Simulation summary

Compound; Symmetry; System; Theory; Remark; Result
anti-Ruddlesden-Popper Sr4P2O; -; -; PBE+D3; -; mean electron effective mass 0.25 electron masses
Ni4CoGd; Cmmm, #65; uniaxial strain ∥ [100]: +1.5%, transverse dimensions constant; PBEsol; -; "density of states within about 0.2 eV of the Fermi level 1.211 states/eV per atom; spin polarisation near the Fermi level -55.33 %; largest spin moment on one atom 6.718 μB; energy relative to the unstrained cell 2.162 meV/atom; uniaxial stress, positive in tension 3.426 GPa"
Pb2NaCsI6; P4/mmm, #123; -; LDA; doubtful: it includes the strain energy of another functional's geometry; formation energy -1.09 eV per atom
FeBN2; P-6m2, #187; -; rev-vdW-DF2; -; formation energy 0.01 eV per atom
cubic PbHfO3; Pm-3m; -; PBEsol; -; mean electron effective mass 0.27 electron masses
Ge3Si; P3m1, #156; +1.5% (0001) biaxial strain, out-of-plane dimension fixed; PBE0; -; calculated smallest direct gap 1.288 eV
Pb3Zr2TiO9; Amm2; -0.5% biaxial strain in the (001) plane; vdW-DF-cx; -; calculated band gap 2.69 eV
titanium nitride; P-6m2, #187; with the lattice vectors of WN; PBEsol; -; net magnetic moment 0.32 μB per atom